alpha-Zr$_{2}$N$_{2}$S (under uniaxial strain of -2.4% in the [0001] direction, other dimensions fixed) was studied in HSE06, where its theoretical direct gap E$_{g}$,dir equals 2.589 eV.